Co3 Si2 [C2/m, monoclinic] by MACE-MPA-0 (machine-learned potential) → cell volume per atom 11.6 Å^3/atom
Hf1 Mg1 Sb1 [P4/nmm, tetragonal] by r2SCAN+SOC → cell volume per atom 22.7 Å^3/atom
In1 Ir2 U2 [P4/mbm, tetragonal] by PBEsol → cell volume per atom 20.0 Å^3/atom
BiTeSeCl4 [P-1] by rev-vdW-DF2 → cell volume per atom 31.1 Å^3/atom
Ge1 Ta7 [Fmmm, orthorhombic] by r2SCAN → cell volume per atom 17.8 Å^3/atom
Br2 Cl4 Cs2 Zr1 [C2/m, monoclinic] by MACE-MPA-0 (machine-learned potential) → cell volume per atom 36.0 Å^3/atom
Ca2Ru3O10 [C2/m] by r2SCAN → cell volume per atom 12.4 Å^3/atom
Ag2CuSbSe4 [I-42m] by r2SCAN → cell volume per atom 25.8 Å^3/atom
Cd1 Hg2 O6 Zn3 [Cm, monoclinic] by BEEF-vdW → cell volume per atom 13.9 Å^3/atom
Z phase (TaCrN) by MACE-MPA-0 (machine-learned potential) → cell volume per atom 11.2 Å^3/atom
Mg3Rh2Zn4 [C2/m] by r2SCAN → cell volume per atom 14.9 Å^3/atom
Mg6 S1 Se4 Te1 [C2/m, monoclinic] by PET-OMat-S (machine-learned potential) → cell volume per atom 21.3 Å^3/atom